Crystal; Symmetry; Theory; Permittivity at 633 nm (ε1); Permittivity at 633 nm (ε2)
Mo3W2Ta3; Pmmm; DFT-r2SCAN; -3.6; 20
Zn4Pd4Sc3; Immm; DFT-r2SCAN; -11; 16
Au6ZnSn2; Cmmm; DFT-r2SCAN; -21; 18
AgY5Te4; I4/m; r2SCAN+rVV10; -0.50; 8.4